Crystal; Symmetry; System; Theory; Remark; Result
(001)Si/SiO2 structure; -; "O dangling bond (backed by one Si) (charge -1; 4.0 Å into the amorphous SiO2 from the interface; nearest its centre are O at 0.0 Å, Si at 1.6 Å and Si at 1.8 Å) in a stack"; PBEsol on HSE06 geometries; "atoms' shifts narrowly missed their lab check; one small model of the interface"; "defect-induced O 1s core-level binding-energy shift without final-state effects, for an individual atom 0.0 Å from the defect centre -1.67 eV; defect-induced Si 2p core-level binding-energy shift without final-state effects, for an individual atom 1.6 Å from the defect centre -0.78 eV; defect-induced Si 2p core-level binding-energy shift without final-state effects, for an individual atom 1.8 Å from the defect centre -0.90 eV; defect-induced O 1s core-level binding-energy shift without final-state effects, for an individual atom 2.4 Å from the defect centre -1.65 eV; initial-state ΔBE(O 1s) due to the defect (avg. of 2 atoms, 2.5 Å from defect center) -1.42 eV; defect-induced O 1s core-level binding-energy shift without final-state effects, for an individual atom 2.6 Å from the defect centre -0.80 eV"
gaseous Cu(OH); -; -; PBE0-D3(BJ); -; "d(Cu-O), centre to ligand 1.763 Å; IAO net atomic charge on the central copper atom 0.61 e; Q_Bader of the central Cu 0.56 e"
monoclinic WO3 (tungsten trioxide); P21/c, monoclinic; point defect Si_i; r2SCAN with HSE06 band edges + a hydrogenic model with r2SCAN's band mass; "a lower state may be missing; the host's gap is unsure"; "(+/0) CTL above the VBM 3.09 eV; (+/0) CTL below the CBM 0.01 eV"
TaN(10-11) surface reaction CH3CH2CH* → CH3CH2C* + H* (ε phase, N-terminated slab); -; -; r2SCAN+rVV10//rev-vdW-DF2; not checked against measurements; energy change of the surface reaction, each species adsorbed on its own -0.78 eV
NO adsorbed on Ru(0001), with a full layer of H in fcc hollows; -; coverage 0.99 per nm², intact; rev-vdW-DF2; "not checked against measurements; a bond of the surface opens"; adsorption energy (negative if bound) -1.42 eV
hexagonal Ru2Sc; P63/mmc, hexagonal; -; r2SCAN; not checked against measurements; "(ρ₀λ)_a, constant mean free path 13.8 ×10⁻¹⁶ Ω m²; product of bulk resistivity and electron mean free path for current along c, with constant mean free path 6.60 ×10⁻¹⁶ Ω m²; direction-averaged ρ₀λ product (constant mean free path approximation) 10.1 ×10⁻¹⁶ Ω m²"
clean (111) facet of Cu; -; "HfI4 adsorbed on a full inhibitor layer of 3-hexyne (bound by hexyne → C6H9* + ½ H2; 2.7 per nm²), less one molecule per cell,, 1.48 nm² surface unit cell, gas-phase pressure of 10 Pa"; transition-state theory on r2SCAN+rVV10; "not checked against measurements; the inhibitors move aside, over an unknown barrier; with estimated vibrations"; log10 of the equilibrium fractional coverage of the molecular (non-dissociated) precursor state at 250 °C, ignoring its reactions 0.0
BN (boron nitride); F4̄3m; copper-on-boron substitution, defect charge -2, conc. 1E20 cm-3, temp. 300 K, relaxation-time approx., w/o free-carrier scattering; r2SCAN + T-matrix and Boltzmann transport; "this method missed its lab check on dopants that give free carriers; the defect's scattering is probably a little low"; "phonon frequency at 50% cumulative lattice thermal conductivity 10 THz; cutoff phonon mean free path for 50% accumulation of κ_lat 110 nm"